Task: estimate the DFT-PBEsol result for the zinc-blende phase of Al0.67Sc0.33N in which magnesium substitutes for 8.33% of the cations and oxygen for 8.33% of the anions (stress-free, one quasi-random Al28Sc16Mg4N44O4 cell) (remark: the same calculation in HSE06 missed its lab check).
Answer: calculated bandgap (counting any defect levels) 2.6 eV

Q: What does rev-vdW-DF2 give for cyclo[CH2CH2CH2CH2CH2CH2CHCH] adsorbed on Ir(111) (remark: this method missed its lab check on binding energies)?
A: The ΔG of adsorption at 200 °C and a pressure of 10 Pa, harmonic adsorbate model is -0.28 eV, the ΔG of adsorption at 300 °C and a pressure of 10 Pa, harmonic adsorbate model is 0.00 eV and the ΔG of adsorption at 400 °C and a pressure of 10 Pa, harmonic adsorbate model is 0.28 eV.

Task: estimate the DFT-r2SCAN result for a Zn atom (bonded to 4 O; to 3 O without the defect; 2.64 Å from the defect) at an O vacancy (charge +2; the missing O was bonded to 2 In and 1 Zn; nearest metals In at 2.5 Å, In at 2.5 Å, Zn at 2.6 Å, Ga at 2.7 Å and Ga at 3.4 Å) in a-InGaZnO (In:Ga:Zn = 2:1:1) (remark: such values missed their lab check; a learned potential made the glass).
Answer: ⁶⁷Zn quadrupole coupling constant (C_Q) 22.4 MHz and asymmetry parameter η of the electric field gradient tensor 0.46

Task: estimate the DFT-HSE06 result for Cl incorporated on the C sublattice (ClC) in 4H-silicon carbide (4H polytype, charge +2, spin 1/2, on the hexagonal site of C, about Cs symmetry, nucleus: Si with 3 C at 1.83 Å, 1 Cl at 2.50 Å and 3 Si at 2.62 to 2.63 Å, with the most spin) (remark: the isotropic part lacks core polarization).
Answer: isotropic hyperfine constant a(²⁹Si) -123 MHz and A_dip(²⁹Si) (A∥ = A_iso + 2A_dip) -46.0 MHz

Task: estimate the rev-vdW-DF2 with HSE06 band edges result for Na incorporated on the Ti sublattice (NaTi) in anatase titanium dioxide (with the pure elements as reservoirs) (remark: not checked against measurements).
Answer: formation energy with the Fermi level at midgap 8.23 eV and equilibrium charge state for a mid-gap Fermi level -3 e

Task: estimate the HISS + transition-state theory with a kT/h prefactor result for regular network O atom close to the interface of amorphous HfO2 on amorphous InGaZnO4 (0.7 Å into the amorphous InGaZnO4 from interface 1, total charge +1, reaction: O-H → H on another O, sought towards the channel's middle) (remark: one path at one site in one model; not checked against measurements).
Answer: order of magnitude, log10(k/s⁻¹), of the forward rate with zero-point vibrational energy correction at 125 °C 4.4, order of magnitude, log10(k/s⁻¹), of the forward rate with zero-point vibrational energy correction at 400 °C 8.1, log10(k_reverse [s⁻¹]) at 125 °C, incl. ZPE 5.0 and log10(k_reverse [s⁻¹]) at 400 °C, incl. ZPE 8.5

Q: What does RPBE + defect scattering theory give for off-center substitutional Cl at the Al site in intermetallic ZrAl (Cmcm) (remark: not checked against measurements)?
A: The orientationally averaged specific residual resistivity (dilute limit) is 27.7 μΩ cm per at.%.

Task: estimate the RPBE on rescaled r2SCAN geometries result for an unsupported 0.63-nm-thick nanosheet with (110) faces, made of ruthenium aluminide (Pm-3m) (3 atomic layers, with 7.9 N atoms/nm² adsorbed in an ordered layer on the top face).
Answer: electronic density of states D(E_F) per atom of the conducting material 0.718 states/(eV atom)

Task: estimate the DFT-r2SCAN result for an O atom (bonded to 2 In and 1 Ga; 3.71 Å from the defect) at an O vacancy (charge 0; the missing O was bonded to 2 In and 2 Zn; nearest metals Zn at 1.7 Å, In at 1.9 Å, In at 2.1 Å, Zn at 2.6 Å and Zn at 3.2 Å) in InGaZnO4 quenched into the amorphous state at 270 K ps⁻¹ (remark: not checked against measurements; a learned potential made the glass; with the core hole its sign may differ).
Answer: initial-state O 1s core-level binding energy shift relative to the O average in the defect-free film 0.18 eV and initial-state O 1s core-level binding energy shift relative to the same atom in the defect-free structure -0.05 eV

Q: What does transition-state theory on optB88-vdW//r2SCAN+rVV10 give for (2,4-dimethylpentadienyl)(ethylcyclopentadienyl)ruthenium adsorbed on a-Si3N4 with an areal density of 4.3 per nm² for NH2 and 4.3 per nm² for NH (1.16 nm² cell, gas at 10 Pa) (remark: not checked against measurements; one patch of a glass that a learned potential made; the slab has a lower form)?
A: The log10 of the equilibrium fractional coverage by the intact molecule at 250 °C, ignoring reactions is -4.3.

Task: estimate the r2SCAN-D4//ωB97X-D3(BJ) result for the dissociation of an isolated AlCl(NiPr2) molecule into Al(NiPr2) and Cl⁻ upon capture of a free electron (remark: not checked against measurements).
Answer: thermochemical onset at 0 K 0.04 eV

Q: What does HSE06 on r2SCAN geometries give for a Zn atom (bonded to 4 O; 3.77 Å from the defect) at an O vacancy holding one H (charge -1; as H on metal; the missing O was bonded to 2 In and 1 Ga; nearest metals Ga at 1.8 Å, In at 1.8 Å, In at 2.0 Å, Ga at 3.2 Å and Ga at 3.2 Å) in amorphous In-Ga-Zn oxide (In:Ga:Zn = 1:3:2) (remark: such values missed their lab check; a learned potential made the glass; it may ionize in a larger cell; metals trap two of the electrons, and in HSE06 such forms are almost never as stable as charge +1)?
A: The ⁶⁷Zn quadrupole coupling constant (C_Q) is 21.4 MHz.

Task: estimate the r2SCAN+rVV10 result for the reaction C6H17N2Si* + NH3 → SiMe2(NMe2)2 + NH2* at a full inhibitor layer of bis(dimethylamino)dimethylsilane (bound by SiMe2(NMe2)2 → SiC6H17N2* + ½ H2; 1.9 per nm²) on clean (0001) surface of ruthenium (1.57 nm² cell) (remark: the reference surface relaxed to a lower form).
Answer: zero-point correction to the TS energy referenced to the separated reactants -0.11 eV

Q: What does ωB97X-D3(BJ) give for gaseous RuH(O)3(OSi(OSiH3)3) (remark: a species has a lower, rearranged form)?
A: The molecular dipole moment is 2.24 D.

Task: estimate the ωB97X-D3(BJ) result for gaseous SnO⁻ (doublet, anion of: tin monoxide).
Answer: zero point energy (ZPE) 0.048 eV and harmonic frequency ω_e 773 cm⁻¹

Task: estimate the PBEsol ΔSCF on r2SCAN+rVV10 geometries result for a C atom (in C2H5Zn; bonded to 3 H and C) of the adsorbed product of the step ZnEt2 → ZnEt* + Et* on pristine molybdenum (110) substrate (coverage 0.89 per nm²) (remark: not checked against measurements; the product may have lower forms; a charge-transfer final state, so the main line may lie higher).
Answer: C 1s binding energy shift relative to C bonded to 3 H and C in gas-phase diethylzinc, after adding the work function of the adsorbate-free surface -1.35 eV

Q: What does a collision-limit estimate on ωB97M-V//PBE0-D3(BJ) with Lindemann falloff give for the gas-phase reaction Al(N(CH3)2)2Br → Al(N(CH3)2)(CH3N)Br + CH3 (remark: not checked against measurements)?
A: The lg(k_upper / s⁻¹) at 300 °C, 100 Pa of N2 is -13.2.

Task: estimate the B2GP-PLYP-D3(BJ)//ωB97X-D3(BJ) result for CF2CFCF2⁻ formation by electron attachment to gas-phase C3F6 with loss of a neutral fluorine atom (parent molecule: hexafluoropropene) (remark: not checked against measurements).
Answer: thermochemical onset at 0 K 3.57 eV

Task: estimate the transition-state theory on rev-vdW-DF2//r2SCAN+rVV10 result for the etch step *WF + *F → WF2(g) (the W is an adatom, and takes F from the terrace) on W(110) with 0.9×10¹⁴ F/cm² on its terrace (1.13 nm² cell) (remark: not checked against measurements; the products lie above the transition state).
Answer: log10 of the barrier-crossing rate constant in s⁻¹ at 25 °C 4.5, log10 of the barrier-crossing rate constant in s⁻¹ at 250 °C 8.0 and log10 of the barrier-crossing rate constant in s⁻¹ at 600 °C 9.9

Task: estimate the DFT-HSE06 result for Al in an interstitial position (Al(i)) in cubic indium oxide (charge +3).
Answer: on-site IFC of Al (softest axis) 28.7 eV/Å², intermediate principal value of the onsite force-constant tensor Φ_ii of the aluminum atom 32.7 eV/Å² and on-site IFC of Al (stiffest axis) 34.1 eV/Å²

Task: estimate the LC-ωPBE-D3(BJ)/SMD//B3LYP-D4 with no outer waters and a literature proton hydration energy result for the dissociation of [Zn(C2H8N2)(H2O)4]²⁺ into [Zn(C2H8N2)(OH)(H2O)2]⁺, H2O and H⁺ in water (ligand, in any protonation state: ethylenediamine) (remark: the same calculation in ωB97M-V/SMD missed its lab check; the method's mean absolute error on like measurements is 4.1 log units).
Answer: dissociation constant (pKa, 25 °C) 8.5

Task: estimate the transition-state theory on r2SCAN-D4//PBE0-D3(BJ) with Lindemann falloff result for the gas-phase reaction Pt(CH3)3Cp → Pt(CH3)Cp + C2H6 (remark: the same calculation in ωB97M-V missed its lab check on main-group rates).
Answer: log10 of the rate constant in s⁻¹ at 300 °C in 100 Pa of N2 -5.5

Task: estimate the r2SCAN+rVV10 result for a Si atom (bonded to 4 F, and to O of the surface) of intact adsorbed SiF4 on OH-terminated amorphous Al2O3 (7.2 OH nm⁻²) (coverage 0.90 per nm²) (remark: one small patch, and a learned potential made the glass; the surface is metastable, as it has a lower form; a bond of the surface opens).
Answer: d_min(Si–F) 1.60 Å, distance from Si to its farthest bonded F neighbor 1.69 Å, distance from adsorbate Si to the bonded surface O atom 1.75 Å and height above the topmost non-hydrogen atom of the adsorbate-free surface 0.1 Å

Task: estimate the DFT-r2SCAN result for antisite Al on the N sublattice (AlN) in wurtzite aluminum nitride (in its lowest form at each charge) (remark: not checked against measurements).
Answer: V_rel (q = +1, E_F = VBM) 18.3 Å^3, relaxation volume of the defect with charge +1, electron chemical potential at the CBM 25.0 Å^3, strain derivative of the defect formation energy, dE_f/dε, for biaxial tension in the (001) plane, q = +1, E_F at the VBM -267 meV/% and first derivative of the defect formation energy with respect to tensile strain, [100] uniaxial stress, q = +1, Fermi level pinned at the top of the valence band -95 meV/%